compound; space group; case; method; remark; result; experiment
MoSi6W2; #21; (0 0 1) slab, 6.6 Å slab; DFT-PBE; -; work function φ 4.34 eV; -
Ge3Si11; #8; V_Ge^{×} (site 1 of 3), 56-atom simulation cell, Ge-rich chemical potentials; DFT-PBE; doubtful: it includes the strain energy of another functional's geometry; E_form 2.89 eV; -
ordered GaTe0.5Se0.5; #160; 2D form, 1L; PBE+D3(BJ); doubtful; ionization potential 5.08 eV; -
wurtzite ZnO; P63mc; (11-20) surface, 4.9 Å film; HSE06@PBE; -; ionization potential 7.51 eV; ZnO (P63mc): ionisation energy = 7.47 eV (valence band maximum relative to vacuum)
CNNb2; #187; Cl_C, substitution level 1/12; r2SCAN+D3(BJ)-ATM; -; N(E) within ~0.4 eV of EF 0.428 states/eV per atom; -
Cl4Cr2FeInO4; -; 2D form; DFT-r2SCAN; "not the ground state; doubtful"; ionization potential 6.35 eV; -
Al2O5P; #2; -; SevenNet-l3i5+D3(BJ) (machine-learned potential); -; V/N 9.9 Å³/atom; -
Hf2Si8TiV; #8; -; PET-MAD-S 1.6 (machine-learned potential); -; formation energy -0.46 eV/atom; -
In3Ni2; #164; (0001) slab, 5.3 Å slab; DFT-PBEsol; -; "mean distance to the closest neighbouring atom 2.651 Å; slab thickness between the outermost nuclei 3.731 Å; separation of the closest pair of atoms 2.637 Å"; -
delta′-NTi2; -; (1 0 0) slab, 4.1 Å slab; AM05; doubtful: it includes the strain energy of another functional's geometry; specific surface energy 2.09 J m⁻²; -
ordered InSb0.25As0.75; #215; -; PET-OMat-S (machine-learned potential); -; "vt (polycrystal) 2.070 km s⁻¹; Debye temperature from elastic constants 217.9 K"; -
ordered Ba0.5Sr0.5HfO3; #65; O_i^{×}, calculated in a cell of 30 atoms; DFT-r2SCAN; -; "total spin moment per cell 2 μB; highest spin magnetic moment among all atomic sites 1.189 μB"; -
HfTe2; P-3m1; Bi substituting for Te, 1 in 18; PET-OMat-S (machine-learned potential); doubtful: it includes the strain energy of another functional's geometry; substitutional energy 1.61 eV; -
ordered ZnTe0.25Se0.25S0.5; #111; -; PBEsol+D3(BJ); -; formation energy -0.51 eV/atom; -
TiVSi4; Amm2; -; DFT-r2SCAN; -; N(E) within ~0.4 eV of EF 0.434 states/eV per atom; -
HfTaSe4; C2/m; sheet, 2 layers; PBE+D3(BJ); -; work function φ 4.84 eV; -